Computed values

Formula & Symmetry & System & Method & Total magnetization for charge state q = +2 [μ_B] & Total magnetization for charge state q = 0 [μ_B] \\
\hline
BN & F-43m & C on B's site next to Si on B's site & hybrid DFT (HSE06) & 0 & 0 \\